Simulation summary

Crystal; Case; Functional; Remark; Result
amorphous Al2O3 with 7.2 OH per nm²; "reaction Mo(C6H6)2 → Mo(C6H6)* + C6H6 at a full inhibitor layer of aniline (bound by aniline + OH* → C6H6N* + H2O; 4.5 per nm²), 1.11 nm² cell, gas at 10 Pa"; transition-state theory on HSE06-D3(BJ)//r²SCAN+rVV10; "not checked against measurements; a structure isn't fully relaxed; a surface atom is drawn up, over an unknown barrier; from a constrained structure, not a true saddle; one patch of a glass that a learned potential made; the final products' energy is unknown; the slab has a lower form; with estimated vibrations"; "log10 of the net rate per site in s⁻¹ at 150 °C, ignoring competing reactions -110.3; log10 of the net rate per site in s⁻¹ at 250 °C, ignoring competing reactions -89.0; log10 of the net rate per site in s⁻¹ at 350 °C, ignoring competing reactions -74.6"
non-crystalline SiO2 with 4.1 surface OH groups per square nanometer; reaction O-H* + AlMe3 → O-AlMe2* + CH4 (AlMe3 = trimethylaluminium), 1.45 nm² cell, gas at 10 Pa; transition-state theory on ωB97M-V//r²SCAN+rVV10; "r2SCAN+rVV10 missed its lab check on sticking probabilities; one patch of a glass that a learned potential made; the slab has a lower form"; "log10 of the net rate per site in s⁻¹ at 150 °C, ignoring competing reactions 4.5; log10 of the net rate per site in s⁻¹ at 250 °C, ignoring competing reactions 4.4; log10 of the net rate per site in s⁻¹ at 350 °C, ignoring competing reactions 4.3; log10 of the net rate per site in s⁻¹ at 450 °C, ignoring competing reactions 3.9"
clean copper (111) surface; "reaction [C4H9O3P]H* + HfCp(NMe2)3 → [C4H9O3P]Hf(C5H5)(NMe2)2* + HNMe2 (HfCp(NMe2)3 = (cyclopentadienyl)tris(dimethylamido)hafnium) at a full inhibitor layer of butylphosphonic acid (bound by BuPO3H2 → PC4H10O3* + ½ H2; 5.4 per nm²), less one molecule per cell,, 1.48 nm² cell, gas at 10 Pa"; transition-state theory on rev-vdW-DF2//r²SCAN+rVV10; "not checked against measurements; from a constrained structure, not a true saddle; the reference layer relaxed to a lower form; the separated products may be too high; with estimated vibrations"; "log10 of the net rate per site in s⁻¹ at 150 °C, ignoring competing reactions -21.8; log10 of the net rate per site in s⁻¹ at 250 °C, ignoring competing reactions -18.1; log10 of the net rate per site in s⁻¹ at 350 °C, ignoring competing reactions -15.6"
non-crystalline HfO2 with 6.7 surface OH groups per square nanometer; "reaction O-H* + HfCp2Cl2 → O-Hf(C5H5)2Cl* + HCl (HfCp2Cl2 = dichlorobis(cyclopentadienyl)hafnium) at a full inhibitor layer of bis(dimethylamino)dimethylsilane (bound by SiMe2(NMe2)2 + H* → SiC4H12N* + C2H7N; 1.7 per nm²), 1.19 nm² cell, gas at 10 Pa"; transition-state theory on ωB97M-V//r²SCAN+rVV10; "not checked against measurements; from a constrained structure, not a true saddle; one patch of a glass that a learned potential made; with estimated vibrations"; "log10 of the net rate per site in s⁻¹ at 150 °C, ignoring competing reactions -8.0; log10 of the net rate per site in s⁻¹ at 250 °C, ignoring competing reactions -6.3; log10 of the net rate per site in s⁻¹ at 350 °C, ignoring competing reactions -5.2"
a-Si3N4 slab terminated by NH2 (4.3 nm⁻²) and NH (4.3 nm⁻²); "reaction [C11H19O2]* + HfCl4 → Cl* + [C11H19O2]HfCl3 at a full inhibitor layer of 2,2,6,6-tetramethyl-3,5-heptanedione (enol) (bound by Hthd + NH2* → C11H19O2* + NH3; 1.7 per nm²), less one molecule per cell,, 1.16 nm² cell, gas at 10 Pa"; transition-state theory on ωB97M-V//r²SCAN+rVV10; "not checked against measurements; its edge-sharing tetrahedra may be unusually reactive; one patch of a glass that a learned potential made; the reference layer relaxed to a lower form; the slab has a lower form; with estimated vibrations"; "log10 of the net rate per site in s⁻¹ at 150 °C, ignoring competing reactions -19.7; log10 of the net rate per site in s⁻¹ at 250 °C, ignoring competing reactions -13.4; log10 of the net rate per site in s⁻¹ at 350 °C, ignoring competing reactions -9.1"
clean ruthenium (0001) surface; "reaction HfCl4 → HfCl3* + Cl* at a full inhibitor layer of trimethylamine (bound by NMe3 → C3H8N* + ½ H2; 3.2 per nm²), less one molecule per cell,, 1.57 nm² cell, gas at 10 Pa"; transition-state theory on optB88-vdW//r²SCAN+rVV10; "not checked against measurements; the product can fall back, so it assumes a further step that takes 1 s; with estimated vibrations"; "log10 of the net rate per site in s⁻¹ at 150 °C, ignoring competing reactions -1.8; log10 of the net rate per site in s⁻¹ at 250 °C, ignoring competing reactions -1.4; log10 of the net rate per site in s⁻¹ at 350 °C, ignoring competing reactions -1.1"
AlN(0001) fully covered by NH2 and NH3 in a 3:1 ratio, one per top Al site; reaction NH2* + BuSH → SBu* + NH3 (BuSH = butanethiol), 1.00 nm² cell, gas at 10 Pa; transition-state theory on HSE06-D3(BJ)//r²SCAN+rVV10; "r2SCAN+rVV10 missed its lab check on sticking probabilities; the polar slab has an unscreened field; the saddle may be that of another motion"; "log10 of the net rate per site in s⁻¹ at 150 °C, ignoring competing reactions -18.6; log10 of the net rate per site in s⁻¹ at 250 °C, ignoring competing reactions -15.0; log10 of the net rate per site in s⁻¹ at 350 °C, ignoring competing reactions -12.6; log10 of the net rate per site in s⁻¹ at 450 °C, ignoring competing reactions -10.8"
hydroxylated wurtzite ZnO(0001), with 5.6 bridging OH per nm²; reaction aniline → NHPh* + H* (by N-H scission), 1.08 nm² cell, gas at 10 Pa; transition-state theory on rev-vdW-DF2//r²SCAN+rVV10; "this method missed its lab check on sticking probabilities; includes a rearrangement of the surface; the polar slab has an unscreened field; the product can fall back, so it assumes a further step that takes 1 s"; "log10 of the net rate per site in s⁻¹ at 150 °C, ignoring competing reactions -3.2; log10 of the net rate per site in s⁻¹ at 250 °C, ignoring competing reactions -4.7; log10 of the net rate per site in s⁻¹ at 350 °C, ignoring competing reactions -6.2; log10 of the net rate per site in s⁻¹ at 450 °C, ignoring competing reactions -7.3"